Calculated properties

gaseous TaCl was studied in PBE0-D3(BJ) (remark: spin-orbit coupling is treated only roughly; a ground state's spin is unsure), where its dipole moment equals 2.13 D, its HOMO energy equals -5.50 eV, its calculated HOMO-LUMO gap equals 2.94 eV, its zero-point energy equals 2.4 kJ/mol, its standard entropy at 298 K equals 257 J/(mol K) and its harmonic wavenumber of the strongest infrared band equals 394 cm-1.